single palladium atom on the (100) face of silver by RPBE (remark: the same calculation in r2SCAN+rVV10 missed its lab check on barriers) → activation energy for adatom hopping along the easiest direction 0.700 eV, energy barrier for the exchange mechanism with a surface atom 0.490 eV
single Au adatom on one-layer WS2 by HSE06//r2SCAN+rVV10 (remark: the same calculation in r2SCAN+rVV10 missed its lab check on barriers) → activation energy for adatom hopping along the easiest direction 0.083 eV
single titanium atom on the (100) face of niobium by RPBE (remark: the same calculation in r2SCAN+rVV10 missed its lab check on barriers; functionals disagree on its spin) → activation energy for adatom hopping along the easiest direction 0.514 eV
single zirconium atom on the (100) face of platinum by PBEsol (remark: the same calculation in r2SCAN+rVV10 missed its lab check on barriers) → activation energy for adatom hopping along the easiest direction 1.423 eV, energy barrier for the exchange mechanism with a surface atom 0.697 eV
a single Pt adatom on Ir(111) under 3% of biaxial compression by r2SCAN+rVV10 (remark: not checked against measurements) → activation energy for adatom hopping along the easiest direction 0.286 eV
single aluminum atom on the (0001) face of magnesium by r2SCAN+rVV10 (remark: this method missed its lab check on barriers) → activation energy for adatom hopping along the easiest direction 0.020 eV
N adatom on single-layer 1T-PtS2 by rev-vdW-DF2 (remark: the same calculation in r2SCAN+rVV10 missed its lab check on barriers; the adatom is metastable, as it's lower once it enters or rearranges the surface; it may sink or react before it hops) → activation energy for adatom hopping along the easiest direction 1.603 eV
single silicon atom on the (110) face of vanadium by PBEsol (remark: the same calculation in r2SCAN+rVV10 missed its lab check on barriers) → activation energy for adatom hopping along the easiest direction 0.219 eV